Calculated properties

Calculations on a single Cu atom on free-standing graphene with a single C vacancy (biaxial tension, 2%) with rev-vdW-DF2 on r2SCAN+rVV10 geometries (remark: the same calculation in r2SCAN+rVV10 missed its lab check) yield a binding energy (at its deepest site, against the free atom, positive if bound) of 4.10 eV, an energy relative to the free atom (at the transition state for passing through) of -3.04 eV, an energy relative to an adatom on the pristine sheet (at its deepest site) of -3.66 eV and an energy relative to an adatom on the pristine sheet (at the transition state for passing through) of -2.59 eV.

Calculations on WBr2 adsorbed on W(110) with rev-vdW-DF2 yield a net Bader charge on the adsorbate of -0.56 e, a work function change on adsorption (one adsorbate per 1.14 nm²) of -0.31 eV and a highest harmonic wavenumber of the adsorbate of 227 cm-1.

With PBEsol ΔSCF on HSE06 geometries, we obtain for a Si atom (bonded to 1 H at 1.65 Å, 2 Si at 2.33 to 2.34 Å and 2 Ge at 2.37 to 2.56 Å; bonded to the added H; 7.5 Å into the Si0.75Ge0.25 from the Si0.75Ge0.25/SiO2 interface at the channel's upper face) at interstitial H (charge -1; 7.5 Å into the Si0.75Ge0.25 from the Si0.75Ge0.25/SiO2 interface at the channel's lower face) in a stack of HfO2/SiO2 on strained Si0.75Ge0.25(001) with the in-plane lattice constant of Si (remark: atoms' shifts narrowly missed their lab check; one small model of the interface; the alloy is an ordered stand-in; the frozen core made Si's shifts 12% too large in test molecules) a core-level Si 2p binding-energy shift (relative to the mean line inside the Si0.75Ge0.25 without the defect) of -0.40 eV, an initial-state part of the Si 2p shift (relative to the mean line inside the Si0.75Ge0.25 without the defect) of -0.41 eV and a final-state (screening) part of the Si 2p shift (relative to the mean line inside the Si0.75Ge0.25 without the defect) of 0.01 eV.

With RPBE ΔSCF on r2SCAN+rVV10 geometries, we obtain for an F atom (bonded to Mo, and to Mo of the surface; F-Mo 2.14 Å, F-surface Mo 2.03 Å; one of 2 alike) of intact adsorbed MoF6 on bare (110)-oriented molybdenum surface (at a coverage of 0.89/nm²) (remark: its lab check passed, but had no case like this; at best metastable, as a reacted form is lower) a core-level F 1s binding energy (from the Fermi level, calibrated to one measured line) of 684.22 eV.

With LAK on r2SCAN geometries, we obtain for an In atom (neighbours O at 2.04, 2.06, 2.13, 2.18 and 2.27 Å; nearest metal Ga at 3.01 Å; 5.11 Å from the defect) at an O vacancy (charge +1; the missing O was bonded to 2 In and 1 Ga; nearest metals In at 2.0 Å, Ga at 3.1 Å, In at 3.1 Å, Ga at 3.2 Å and Ga at 3.2 Å) in indium gallium oxide (amorphous, 1 In per 1 Ga) (remark: not checked against measurements; a learned potential made the glass; the isotropic part lacks core polarization; this form is never the stable one in HSE06) an isotropic ¹¹⁵In hyperfine coupling of 114 MHz, a principal ¹¹⁵In hyperfine value (smallest in size) of 110 MHz, a principal ¹¹⁵In hyperfine value (middle in size) of 111 MHz and a principal ¹¹⁵In hyperfine value (largest in size) of 120 MHz.

Calculations on the gas-phase dissociative electron attachment e⁻ + FeOF → FeO + F⁻ with PBE0-D3(BJ)//ωB97X-D3(BJ) (remark: not checked against measurements; a ground state's spin is unsure) yield a thermochemical threshold energy at 0 K of 1.68 eV.

With rev-vdW-DF2, we obtain for the reaction Al(acac)I* → Al(acac)* + I* on Al-terminated θ-CuAl2(001) (acac: acetylacetonate) (remark: this method puts whole depositions too far uphill; the surface itself rearranges) a reaction energy (each species adsorbed separately) of 0.59 eV.

Calculations on the gas-phase reaction Y(allyl)3 → Y(allyl)2 + allyl with r2SCAN-D4//PBE0-D3(BJ) (remark: not checked against measurements) yield a bond dissociation enthalpy at 298 K of 291.6 kJ/mol.

Calculations on an O atom (neighbours Zn at 1.94 Å (which has 4 O), Zn at 2.07 Å (5 O), Zn at 2.15 Å (5 O), In at 2.19 Å (5 O); 2.54 Å from the defect) at interstitial H (charge 0; as H on metal; nearest metals Zn at 1.8 Å, Zn at 1.8 Å, Zn at 1.8 Å, In at 2.9 Å and Zn at 3.3 Å) in amorphous phase of In-Ga-Zn-O with 5:1:6 cation stoichiometry with HSE06 on r2SCAN geometries (remark: a learned potential made the glass; the structure isn't a minimum in HSE06; this form is never the stable one in HSE06) yield an isotropic ¹⁷O hyperfine coupling of -28.0 MHz, a principal ¹⁷O hyperfine value (smallest in size) of -2.0 MHz, a principal ¹⁷O hyperfine value (middle in size) of -2.2 MHz and a principal ¹⁷O hyperfine value (largest in size) of -79.8 MHz.

Calculations on HBr adsorbate on a bare m-HfO2(001) slab (coverage 0.95 per nm², reacted: split into Br (on Hf) and H (on O), 1 Br-H bond opened) with r2SCAN+rVV10 (remark: the surface is metastable, as it has a lower form) yield a nonlocal dispersion term of the adsorption energy of -0.22 eV.

Calculations on a Si atom (bonded to 1 H at 1.61 Å, 3 Si at 2.34 to 2.36 Å and 1 Ge at 2.61 Å; bonded to the added H; 4.4 Å into the Si0.75Ge0.25 from the interface) at interstitial H (charge -1; 3.4 Å into the Si0.75Ge0.25 from the interface) in a stack of Si0.75Ge0.25(001)/SiO2 heterostructure with the Si0.75Ge0.25 epitaxially strained to Si with PBEsol ΔSCF on HSE06 geometries (remark: atoms' shifts narrowly missed their lab check; one small model of the interface; the alloy is an ordered stand-in; the frozen core made Si's shifts 12% too large in test molecules) yield a core-level Si 2p binding-energy shift (relative to the same atom without the defect) of -0.46 eV, an initial-state part of the Si 2p shift (relative to the same atom without the defect) of -0.51 eV and a final-state (screening) part of the Si 2p shift (relative to the same atom without the defect) of 0.05 eV.

With r2SCAN-D4//ωB97X-D3(BJ), we obtain for the gas-phase dissociation Ni(allyl)2 → Ni(allyl) + allyl (remark: not checked against measurements) a bond dissociation energy at 0 K of 3.65 eV.

With r2SCAN, we obtain for an O atom (bonded to 3 In and 1 Ga at 1.88 to 2.65 Å) in amorphous In-Ga-Zn oxide (In:Ga:Zn = 2:1:1) (defect-free, quenched sample 6) (remark: such values missed their lab check; a learned potential made the glass) a quadrupole coupling C_Q of ¹⁷O of 2.83 MHz and a field-gradient asymmetry η of 0.72.

With r2SCAN+rVV10, we obtain for a freestanding (100)-oriented tetragonal ZrO2 (P42/nmc) thin film with a thickness of 8 cation layers (Miller indices based on a 3.6 × 3.6 × 5.2 Å unit cell, each surface carrying 3 extra O in peroxide form per 37 Å² cell) (remark: not checked against measurements; it may have no barrier to the lower form; only metastable) a mean cation Bader charge in cation layer 1 (counted from the surface, mean of both faces) of 2.63 e, a mean cation Bader charge in cation layer 2 (counted from the surface, mean of both faces) of 2.67 e, a mean cation Bader charge in cation layer 3 (counted from the surface, mean of both faces) of 2.69 e and a mean cation Bader charge in cation layer 4 (counted from the surface, mean of both faces) of 2.69 e.

Calculations on the gas-phase dissociative electron attachment e⁻ + HfCl(OMe)3 → HfCl(OMe)2 + OCH3⁻ with r2SCAN-D4//ωB97X-D3(BJ) (remark: not checked against measurements) yield a thermochemical threshold energy at 0 K of 3.55 eV.

With LAK on r2SCAN geometries, we obtain for 3C-SiC (F-43m) with Al on 0.926% of the C sites (4.5×10²⁰ cm⁻³) (periodic array of neutral dopants, at the undoped r2SCAN lattice, no spin-orbit coupling) (remark: not checked against measurements) a dopant scattering potential for holes (rms matrix element times cell volume, between states 0.48 Å⁻¹ apart and 0.05 eV from the band edge) of 81 eV Å³.

Calculations on an In atom (bonded to 5 O; 2.97 Å from the defect) at interstitial H (charge +1; as a hydroxyl; nearest metals In at 2.6 Å, In at 2.7 Å, Ga at 2.9 Å, In at 3.0 Å and Ga at 3.1 Å) in amorphous phase of In-Ga-Zn-O with 3:1:2 cation stoichiometry with LAK on r2SCAN geometries (remark: such values missed their lab check, which had only other elements; a learned potential made the glass) yield a quadrupole coupling C_Q of ¹¹⁵In of -191 MHz.

Calculations on the removal of one surface atom as InCl3(g) on initially bare amorphous InGaZnO4 slab with 7.7 O/nm² removed and 2 Cl added in place of each (1.16 nm^2 surface supercell) with RPBE//r2SCAN+rVV10 (remark: not checked against measurements; a rebuilt layer, which a real surface needn't reach; an upper bound; one patch of a glass that a learned potential made) yield a removal energy (at the easiest site found, with any ligands taken from the surface) of 0.28 eV.

With DD-RSH-CAM, we obtain for the Zr(Al) defect in AlSb (remark: this method missed its lab check) a highest stable charge of 1 e.

Calculations on SiCl2 adsorbate on a fluorinated α-Al2O3(0001) slab, 15.3 bridging F atoms/nm² (non-dissociative adsorption, θ = 0.73 nm⁻²) with HSE06-D3//r2SCAN+rVV10 (remark: not checked against measurements) yield an adsorption energy (negative if bound) of -0.42 eV.

Calculations on Ta in Im-3m, #229 (under [111] uniaxial tensile stress) with r2SCAN (remark: the structure may change to another form before the highest stress; past the first instability in r2SCAN) yield a transverse strain (perpendicular to the load and to [1-10], at 37.5% tensile strain) of -8.7 %, a transverse strain (perpendicular to the load and to [1-10], at 40% tensile strain) of -9.2 % and a transverse strain (perpendicular to the load and to [1-10], at 42.5% tensile strain) of -9.8 %.

With rev-vdW-DF2, we obtain for the As_Ir defect 0.6 Å beneath the Si-terminated (011) surface of IrSi (unit cell with b < a < c, As leaves the site during geometry optimization) (remark: this method missed its lab check on pure metals; reference state: a whole plane shifted sideways, so it may depend on the slab's size) a segregation energy (from the like site 3.5 Å deep, negative if this site is favored) of -1.53 eV.

With ωB97M-V//ωB97X-D3(BJ), we obtain for the gas-phase ion-pair formation e⁻ + AlMe2Et → AlMeEt⁺ + CH3⁻ + e⁻ (remark: not checked against measurements) a thermochemical threshold energy at 0 K of 9.51 eV.

Calculations on the K–V pair (neutral atoms, isolated) (lowest potential curve found, separated-atom asymptote set to zero) with scalar-relativistic r2SCAN (remark: not checked against measurements) yield an interaction energy (0.5 Å apart) of 894.4 eV, an interaction energy (0.6 Å apart) of 528.7 eV and an interaction energy (0.7 Å apart) of 314.8 eV.

Calculations on S on Ge's site in diamond-cubic Ge in Fd-3m (net spin 1 μB at charge +1 and 0 μB at charge 0) with HSE06 (remark: it has rearranged away from the named sites; one vibration describes it poorly; from an extrapolated curve; such values missed their lab check) yield a Huang Rhys factor (charge +1, from the geometry of charge 0) of 39.

With B2GP-PLYP-D3(BJ)//ωB97X-D3(BJ), we obtain for the reaction Ga(NH2)(g) + e⁻ → Ga(g) + NH2⁺(g) + 2e⁻ (remark: not checked against measurements) a thermochemical threshold energy at 0 K of 14.77 eV.

Calculations on hydrogen interstitial (H_i) in a-In-Ga-Zn-O with In:Ga:Zn = 2:3:1 (defect charge -1, H bridging two In at 1.96 and 2.02 Å, H to nearest O 2.55 Å) with r2SCAN (remark: a learned potential made the glass; this method's wavenumbers just missed their lab check) yield a highest harmonic wavenumber of H of 1286 cm-1 and a Bader charge of H of -0.49 e.

Calculations on the reaction Si-Si + H2O → Si-OH + H-Si of one molecule with one Si-Si bond in a-Si:H with 10 at.% H (H12Si108 model) (at one 2.45 Å bond picked for a low transition state, with the attacked Si bonded to 1 H and 3 Si, and the leaving Si to 4 Si at angles of 109°, 119° and 122° to the bond) with transition-state theory on r2SCAN+rVV10 (remark: not checked against measurements; a learned potential made the glass; no tunnelling or back reaction) yield a log10 of the prefactor in s⁻¹ (including the zero-point term, 25 °C) of 11.3, a log10 of the rate constant in s⁻¹ (once the molecule is beside the bond, 400 °C) of 2.3, a log10 of the prefactor in s⁻¹ (including the zero-point term, 400 °C) of 10.6, a log10 of the rate constant in s⁻¹ (once the molecule is beside the bond, 900 °C) of 5.5 and a log10 of the prefactor in s⁻¹ (including the zero-point term, 900 °C) of 10.3.

With r2SCAN+rVV10, we obtain for a freestanding (110)-oriented tetragonal Hf0.5Zr0.5O2 (P42/nmc) thin film with a thickness of 6 cation layers (cations ordered in alternating Hf and Zr planes, 1 HF added to each face of the 26 Å² surface cell, Miller indices for a 3.6 × 3.6 × 5.2 Å cell) (remark: not checked against measurements; it may have no barrier to the lower form; only metastable) a mean cation Bader charge in cation layer 1 (counted from the surface, mean of both faces) of 2.67 e, a mean cation Bader charge in cation layer 2 (counted from the surface, mean of both faces) of 2.68 e and a mean cation Bader charge in cation layer 3 (counted from the surface, mean of both faces) of 2.68 e.

With CCSD(T)//ωB97X-D3(BJ), we obtain for the Ag⁺ + I + 2e⁻ channel of gas-phase AgI electron ionization (remark: not checked against measurements; includes a large, rough spin-orbit shift) a thermochemical threshold energy at 0 K of 9.91 eV.

Calculations on CaNi2Si2 in I4/mmm, #139 (orientation-averaged, single crystal, diffuse surface scattering (p = 0)) with RPBE + a Boltzmann size-effect model (remark: not checked against measurements; its bulk resistivity comes from a calculation that missed its lab check) yield a thin-film resistivity at 295 K (5 nm thick) of 23.3 μΩ cm, a thin-film resistivity at 295 K (10 nm thick) of 18.5 μΩ cm, a thin-film resistivity at 295 K (20 nm thick) of 16.1 μΩ cm and a thin-film resistivity at 295 K (50 nm thick) of 14.6 μΩ cm.

With transition-state theory on r2SCAN+rVV10, we obtain for the reaction Hf(NO3)4 → HfN4O12* (with its ring open) at a full inhibitor layer of butanethiol (bound by BuSH → C4H9S* + ½ H2; 5.7 per nm²), less one molecule per cell, on Ru (0001), bare (1.57 nm² supercell, gas pressure 10 Pa) (remark: not checked against measurements; from a constrained structure, not a true saddle; the adsorbed precursor is ionized, so this holds only at about one per cell; the inhibitors move aside, over an unknown barrier; the top may be a constrained point on the way into the layer; with estimated vibrations) a log10 of the net rate per site in s⁻¹, ignoring competing reactions (150 °C) of 4.1, a log10 of the net rate per site in s⁻¹, ignoring competing reactions (250 °C) of 4.0 and a log10 of the net rate per site in s⁻¹, ignoring competing reactions (350 °C) of 3.9.